r2SCAN+rVV10 gives the band of the bend of OH bonded to Si (mixed with the Si-O stretch of OH bonded to Si; motion of the slab's own bonds; the lower in wavenumber of 2 such; one mode per cell) at the reacting site before the step In-O-H* + HfCl4 → In-O-HfCl3* + HCl (earlier: InMe3 binds at O-H and loses Me as CH4, then H2O replaces the grafted group's Me with OH, releasing CH4 (twice)) on (101)-oriented alpha-cristobalite SiO$_2$ with 4.9 Q3 Si-OH surface sites per nm² (lateral cell size 1.6 nm²) a portion of the band attributable to the stated motion of 61 %.